Cu6InO8Cl (Fm-3m), neutral O vacancy, 32-atom cell, from the pure elements; MACE-MPA-0 (machine-learned potential); defect formation enthalpy ΔH_f: 2.18 eV
B2AsP (No. 26); PET-MAD-S 1.6 (machine-learned potential); average volume per atom: 12.7 Å³/atom
In8As3Sb5 (R3m), neutral In vacancy (site 6 of 8), 48-atom cell, from the pure elements; PET-OMat-S (machine-learned potential); defect formation enthalpy ΔH_f: 2.03 eV
PdSnSe3 (No. 12), neutral Sn-site vacancy, supercell size: 30 atoms; HSE06; largest on-site spin moment: 0.444 Bohr magnetons